DFT results

formula & case & functional & remark & result \\
\hline
amorphous Al2O3 with 7.2 OH per nm² & reaction [C6H5N]H* + Mo(NMe2)4 → [C6H5N]Mo(NMe2)3* + HNMe2 (Mo(NMe2)4 = tetrakis(dimethylamido)molybdenum) at a full inhibitor layer of aniline (bound by aniline + OH* → C6H6N* + H2O; 4.5 per nm²), less one molecule per cell,, 1.11 nm² cell & HSE06-D3(BJ)//r2SCAN+rVV10 & not checked against measurements; one patch of a glass that a learned potential made; the slab has a lower form & E(adsorbed products) − E(separated reactants) 1.66 eV \\
reaction CN* → C* + N* on Si-terminated hexagonal MoSi2(10-11) & - & rev-vdW-DF2 & not checked against measurements; the surface itself rearranges & ΔrE for separately adsorbed species 0.01 eV \\
elementary step CCHCHCCCH2CH2CO* + * → CH2CH2CCCHCHC* + CO* on Ir(211) & - & optB88-vdW//rev-vdW-DF2 & not checked against measurements & ΔrE for separately adsorbed species -0.53 eV \\
loss of one H atom from adsorbed CH3NCH2 to the Mo(111) surface, leaving CH3NCH* and H* & - & rev-vdW-DF2 & not checked against measurements & ΔrE for separately adsorbed species -0.12 eV \\
amorphous WO3 slab with a surface OH density of 4.1 per nm², modeling the native oxide on tungsten & reaction C4H9S* + H2O → BuSH + OH* at a full inhibitor layer of butanethiol (bound by BuSH + OH* → C4H9S* + H2O; 4.1 per nm²), A = 1.46 nm² per cell & ωB97M-V//r2SCAN+rVV10 & r2SCAN+rVV10 missed its lab check on layers' densities and losses; one patch of a glass that a learned potential made & E(adsorbed products) − E(separated reactants) -0.62 eV; reaction energy to the fully separated products, referenced to the separated reactants -0.07 eV; product desorption energy 0.55 eV \\
bare Co(0001) surface & reaction [C6H5N]H* + Hf(NMe2)4 → [C6H5N]Hf(NMe2)3* + HNMe2 (Hf(NMe2)4 = tetrakis(dimethylamido)hafnium) at a full inhibitor layer of aniline (bound by aniline → C6H6N* + ½ H2; 2.0 per nm²), A = 1.47 nm² per cell & r2SCAN+rVV10 & not checked against measurements; the separated products may be too high & reaction energy to the fully separated products, referenced to the separated reactants -0.60 eV \\
the reaction SiCl3OCH(CH3)2* → SiCl2OCH(CH3)2* + Cl* on Si-terminated C49-TiSi2(021) (axes a < c < b) & - & optB88-vdW//rev-vdW-DF2 & not checked against measurements & ΔrE for separately adsorbed species -1.09 eV \\
reaction Ta(N(CH3)2)2* → Ta(N(CH3)2)* + N(CH3)2* on Al-terminated Al3Ta(110) & - & r2SCAN+rVV10//rev-vdW-DF2 & this method puts whole depositions too far uphill & ΔrE for separately adsorbed species 0.34 eV \\